F at the Σ5 (310)[001] symmetric tilt grain boundary in fcc Al, 0.99 solute atoms per nm² by RPBE (remark: the same calculation in r2SCAN missed its lab check) -> impurity segregation energy at its preferred segregation site, relative to its preferred site in bulk aluminum (negative if bound) -0.56 eV